Mg5 Rh6 Y1 (Cmmm) by r2SCAN meta-GGA → plasma frequency ω$_{p}$ 5.37 eV, v$_{F}$,rms 6.28 ×10⁵ m/s, ρλ 11.0 ×10⁻¹⁶ Ω m², plasma frequency along the direction where it is lowest 5.18 eV, largest principal value of ω$_{p}$ 5.60 eV, resistivity–mean free path product along the best axis 10.4 ×10⁻¹⁶ Ω m²